Calculated properties

Formula, Space group, Case, Theory, Remark, Result
HfSiO4, I41/amd, "(La_Hf + Si_Hf) complex, charge -2, spin 1/2, about C1 symmetry, nucleus: La with 8 O at 2.29 to 2.46 Å, part of the defect, 3.29 Å from the atom with the most spin", PBEsol on HSE06 geometries, -, net spin within the atom's Voronoi cell 0.004 electrons
α-cristobalite SiO2(101) surface with 2.4 OSi(CH3)3 and 2.4 OH groups per nm², -, "C atom (in a molecule with no bond to the surface; bonded to 2 H, N and C) of intact adsorbed BuNH2, coverage 0.61 per nm²", r2SCAN on r2SCAN+rVV10 geometries, one of several forms of this termination, "ground-state Bader charge of C 0.36 e; Bader charge on C in the core-hole state, including the charge of the hole -0.78 e; Bader electrons gained by the adsorbate upon core-hole creation (overestimates the charge transfer) 0.11"
hydroxylated wurtzite ZnO(0001) surface with 5.6 OH per nm² in bridge sites, -, "surface O atom (bonded to H and Zn; accepting an H bond from N; 0.7 Å above the adsorbate-free surface's top heavy atom) beside the adsorbed product of the step OH* + N2H4 → NHNH2* + H2O, coverage 0.92 per nm²", r2SCAN ΔSCF on r2SCAN+rVV10 geometries, the slab has an unscreened polarization field; the product may have lower forms, core-hole screening contribution to the O 1s BE shift relative to the substrate signal 1.27 eV
"hydroxylated monoclinic HfO2(-111) with 2.3 terminal OH, 2.3 bridging OH and 2.3 H2O per nm²", -, "reaction O-H* + ZnEt2 → O-ZnEt* + C2H6 (first ligand exchange), 1.31 nm² cell", HSE06-D3(BJ)//r2SCAN+rVV10, r2SCAN+rVV10 missed its lab check on barriers; other bonds change too, "energy barrier measured from the adsorbed state 0.63 eV; E_TS − E(separated reactants) -0.50 eV; reverse activation energy from the adsorbed products 1.14 eV; overall reaction barrier, maximum energy rise from any state to a subsequent state, including product desorption 0.63 eV"